tetragonal Hf2ZrSiO8 (P-42m, No. 111) | SevenNet-0 (machine-learned potential) | formation energy -3.29 eV/atom
tetragonal CdBeZn2S4 (I-42m, No. 121) | PET-OMat-S (machine-learned potential) | formation energy -0.82 eV/atom
monoclinic In4HgTe3 (P2/c, No. 13) | SG4 (remark: doubtful: it includes the strain energy of another functional's geometry) | formation energy -0.18 eV/atom
FeCo2Ni (P2/m) | DFT (PBEsol) | formation energy 0.00 eV/atom